Calculated properties

Q: What does HISS+SOC give for monoclinic ordered Hf0.5Ti0.5Te2 (P2/m) (at 3 GPa)?
A: The average DOS within approximately ±0.2 eV of the Fermi level is 0.176 states/eV per atom.

Q: What does vdW-DF give for rhombohedral CdIn4P4Se (R3m)?
A: The atomic volume is 29 Å^3/atom.